compound; method; remark; surface reaction energy ΔE, each adsorbate in its own cell [eV]
surface reaction CH3C(CH)CH2(ads) + O(ads) → CH2C(CH)CH2(ads) + OH(ads) on Ru(10-15); optB88-vdW//rev-vdW-DF2; not checked against measurements; -0.21